crystal & space group & system & theory & remark & result \\
\hline
a-InGaZnO₄ at a low density of 4.75 g/cm³ & - & O atom (neighbours Ga at 1.83 Å (which has 4 O), Ga at 1.96 Å (5 O), In at 2.10 Å (6 O)), undefected host, quenched structure no. 6, broadening width 1 eV, energies corrected to reproduce the experimental peak in ZnO & r²SCAN with half a core hole & such values missed their lab check; a learned potential made the glass & onset of the O K-edge absorption (where the cross-section reaches 0.25 Mb) 532.24 eV; centroid of the O K-edge absorption (over 528 to 548 eV) 539.06 eV; peak energy of the O K-edge absorption (1st of 3 peaks) 535.9 eV; peak energy of the O K-edge absorption (2nd of 3 peaks) 538.9 eV; peak energy of the O K-edge absorption (3rd of 3 peaks) 542.1 eV \\
a shorted capacitor of tetragonal (P4mm) PbZr0.5Ti0.5O3 (001) between V(001) electrodes & - & 17 cation planes thick, ending in (Zr,Ti)O2, ordered alloy, bcc V strained to fit the film, abrupt single-domain model & r²SCAN+rVV10 & not checked against measurements; the electrode is strained by up to 5.3%; carriers spilled into the film in r2SCAN+rVV10, so barriers and fields reflect a pinned band edge, not the interface & out-of-plane electric field in the film (negative if it opposes the polarization) -0.7 MV/cm \\
amorphous Ga-Zn-O with Ga:Zn = 2:1 & - & hydroxyl's H at interstitial H (charge +1) & DFT (r2SCAN) & such values missed their lab check, which had only other elements; a learned potential made the glass; some sites include a lasting rearrangement of the glass & size of the quadrupole coupling C_Q of ²H (mean over 32 sites) 0.225 MHz; size of the quadrupole coupling C_Q of ²H (lowest of 32 sites) 0.106 MHz; size of the quadrupole coupling C_Q of ²H (highest of 32 sites) 0.292 MHz; scatter (1σ) of the size of the quadrupole coupling C_Q of ²H (over 32 sites) 0.049 MHz; size of the quadrupole coupling C_Q of ²H (mean over the 12 sites where its O is bonded to 2 Ga) 0.199 MHz; size of the quadrupole coupling C_Q of ²H (mean over the 10 sites where its O is bonded to 1 Ga and 1 Zn) 0.247 MHz \\
the gas-phase protolysis Ta(CH3O)3Cl2 + CH3OH → Ta(CH3O)4Cl + HCl & - & - & ωB97X-D3(BJ) & - & activation entropy at 298 K and 1 bar (from separated reactants, singlet path) -166.2 J/(mol K); zero-point contribution to the activation enthalpy (from separated reactants, singlet path) -5.1 kJ/mol \\
aluminium nitride (AlN) & - & complex of substitutional zirconium on the aluminum site and substitutional zinc on the aluminum site, charge -1, spin 1/2, about Cs symmetry, nucleus: Al with 4 N at 1.84 to 1.90 Å, 3.26 Å from the atom with the most spin, mean of 2 alike & hybrid DFT (HSE06) & the isotropic part lacks core polarization & principal ²⁷Al hyperfine value (smallest in size) 12.5 MHz; principal ²⁷Al hyperfine value (middle in size) 13.2 MHz; principal ²⁷Al hyperfine value (largest in size) 16.4 MHz \\
Mn at the coincidence interface of Ir(111) with TiN(001) & - & one solute atom per 1.02 nm², matched at 16:11 surface cells, rotated by 4.3°, TiN strained by 3.6% and 0.3% & DFT (r2SCAN) & this method missed its lab check; an idealized interface, with no sites tried inside the TiN & Rice-Wang change in the work of separation per solute atom (negative if embrittling) (solute on the TiN fracture surface) 2.97 eV; change in the work of separation per area (solute on the TiN fracture surface) 0.46 J/m² \\
aqueous conversion of [Ga(C7H6N2)(OH)(H2O)4]²⁺ (octahedral, singlet, ligand bound by 1 ring N, protonated at ring N) to [Ga(C7H6N2)(OH)(H2O)3]²⁺ (trigonal bipyramidal, singlet, ligand bound by 1 ring N, protonated at ring N) & - & balanced by liquid water; ligand, in any protonation state: benzimidazole & LC-ωPBE-D3(BJ)/SMD//B3LYP-D4 with no outer waters & not checked against measurements & standard Gibbs energy change at 25 °C 2.7 kJ/mol \\
reactant complex of the gas-phase ligand exchange TaH3Cp2 + Al(CH3)3 → TaH3(CH3)Cp + Al(CH3)2Cp & - & spin singlet & PBE0-D3(BJ)//ωB97X-D3(BJ) & not checked against measurements & enthalpy at 298 K relative to the separated reactants -73.9 kJ/mol \\
Ta atom dissolved interstitially in amorphous Ta₄₀W₃₅Si₂₅ & - & initially placed in the largest voids and relaxed, averaged over sites & RPBE on r²SCAN geometries & the same calculation in r2SCAN missed its lab check; a learned potential made the glass; other atoms move most in some hops; some hops don't start from their lowest state; the glass settled further at some sites; single hops understate the barrier to diffusion & barrier of the easiest single hop 1.46 eV \\
amorphous In-Zn-O with In:Zn = 1:3 & - & Zn atom (bonded to 4 O at 1.97 to 2.03 Å), quenched sample no. 6, free of defects & LAK on r²SCAN geometries & such values missed their lab check; a learned potential made the glass & quadrupole coupling C_Q of ⁶⁷Zn 15.6 MHz \\
HfZrO4 & Pc & C on O's site next to F on O's site, polar orthorhombic phase, Hf and Zr in alternate (001) planes, charge -2, spin 1/2, on the O site with 1 Hf and 2 Zr at a mean 2.11 Å and the O site with 2 Hf and 2 Zr at a mean 2.19 Å, about C1 symmetry, nucleus: Zr with 6 O at 2.11 to 2.43 Å and 1 F at 2.14 Å, with the most spin & hybrid DFT (HSE06) & hardly checked against measurements for such a metal; the orbital term is left out, and may be large; the isotropic part lacks core polarization & axial ⁹¹Zr hyperfine coupling b (A∥ = a + 2b) -12.5 MHz \\
gaseous COBr & - & name: bromooxocarbon & binary-encounter-Bethe (BEB) theory on G0W0 levels//ωB97X-D3(BJ) & not checked against measurements & electron energy at the peak of the ionization cross section 74 eV \\
Si(NH₂)(NHSiH₃)₃ + H₂O₂ → SiH₃(NH₂) + Si(NH₂)(OOH)(NHSiH₃)₂ (in water) & - & 1 molar in pure water, molecules treated as undissociated, explicit solvent omitted & r²SCAN-D4/SMD//B3LYP-D4 & checked against only a few measurements & Gibbs energy of reaction at 25 °C -29.6 kJ/mol \\
ferroelectric orthorhombic (Pca2_1) Hf₀.₅Zr₀.₅O₂(001) sandwiched between short-circuited Si-terminated CoSi₂(001) electrodes & - & 8 cation planes thick, ordered alloy, fluorite-type CoSi2 strained to fit the film, abrupt single-domain model, polarization counted from cubic fluorite, with 1/2 O added and 1/2 H added for each outermost cation at its top interface, polarized away from the top interface & LDA on r²SCAN+rVV10 geometries & not checked against measurements; the electrode is strained by up to 5.1%; an electrode reconstructed; includes any change in the interface's reconstruction & energy change from the stoichiometric interface (relative to O2 and H2 at 0 K, uncorrected) -4.95 eV per OH added \\
rhenium (Re) & P6₃/mmc, no. 194 & suspended (0001)-oriented film, 1.34 nm in thickness,, 6 atomic layers thick, [11-20] transport direction, T = 300 K & DFT (r2SCAN) & not checked against measurements & ballistic conductance per width (Fermi level shifted by -0.2 eV) 24.6 G₀/nm; ballistic conductance per width (Fermi level shifted by -0.1 eV) 22.0 G₀/nm; ballistic conductance per width (Fermi level shifted by +0.1 eV) 18.1 G₀/nm; ballistic conductance per width (Fermi level shifted by +0.2 eV) 16.1 G₀/nm \\
c-diindium trioxide & - & substitutional chlorine on the oxygen site, defect charge +1, C1 point symmetry & RPBE at r²SCAN's lattice & - & mean distance from Cl to 2 In neighbours (for the defect's Cl) 2.449 Å \\